{"formula": "Ca3Pd4Al4", "sg": "I-42m", "case": "Zn substituting for Pd, 1 in 12", "xc": "r2SCAN+rVV10", "mean density of states in a window of roughly ±0.4 eV centred on EF [states/eV per atom]": 0.434}
{"formula": "Zr2PdAl", "sg": "P4/mmm", "xc": "r2SCAN", "ΔEf [eV per atom]": -0.56}
{"formula": "HfZrTi2N4", "sg": "R-3m", "case": "W substituting for Hf, 1 in 4", "xc": "PBEsol", "mean density of states in a window of roughly ±0.4 eV centred on EF [states/eV per atom]": 0.381}
{"formula": "MoSeTe", "sg": "P63mc", "xc": "evGW0@r2SCAN", "calculated minimum direct energy gap [eV]": 1.670}
{"formula": "CaAuInGa", "sg": "Cmc21", "case": "(110) facet, 12.5 Å thick layer", "xc": "LDA", "mean density of states in a window of roughly ±0.2 eV centred on EF [states/eV per atom]": 0.396}
{"formula": "Cr2Ru", "sg": "Fd-3m", "case": "neutral He in an interstitial position (He_i), 24-atom host supercell, Ru-rich regime", "xc": "PBEsol", "formation energy [eV]": 5.03}
{"formula": "Ag6SiSO8", "sg": "I41/amd", "xc": "M06-SX", "remark": "doubtful", "calculated largest energy gap near the Fermi level [eV]": 1.257}
{"formula": "Mg2InCr3S8", "sg": "R-3m", "case": "S-site P (P_S) (next to 3 Cr and 1 Mg), on 1 of 16 sublattice sites", "xc": "r2SCAN+rVV10", "remark": "not the ground state", "calculated largest energy gap near the Fermi level [eV]": 1.135, "calculated highest occupied to lowest unoccupied eigenvalue gap [eV]": 0.000}